crystal  case  theory  remark  stable defect charge at EF − EV = 0, with EV that of a-InGa3Zn2O8 [e]  stable charge q with the Fermi energy at the amorphous InGa3Zn2O8 conduction-band edge [e]
oxygen-vacancy–nitrogen complex near the interface of an amorphous HfO2 film on amorphous InGa3Zn2O8  in the amorphous HfO2, 1.0 Å away from interface 1  HISS  one site in one model; shallow levels aren't counted; includes a wider rearrangement of the stack  4  -1
an O vacancy with 2 N in place of 2 O beside it near the interface of amorphous Al2O3 on amorphous InGa3Zn2O8  0.3 Å into the amorphous InGa3Zn2O8 from interface 1  r2SCAN  one site in one model; shallow levels aren't counted; the defect moves or rebonds away from this site; includes a wider rearrangement of the stack  4  0.00